{"formula": "Ba₂SrO₃", "sg": "Cmcm", "case": "pressurized to 4.5 GPa", "xc": "hybrid DFT (HSE06)", "calculated smallest direct gap [eV]": 4.062}
{"formula": "CsRbLi₂HfSe₄", "sg": "P2", "xc": "N12-SX", "calculated smallest direct gap [eV]": 3.763}
{"formula": "KCuO", "sg": "I4/mmm", "case": "+1.5% biaxial strain in the (001) plane", "xc": "DD-r2SCANH", "calculated smallest direct gap [eV]": 3.966}
{"formula": "Ba₃OS₂", "sg": "P3̄m1", "xc": "hybrid DFT (HSE06)", "calculated smallest direct gap [eV]": 3.228}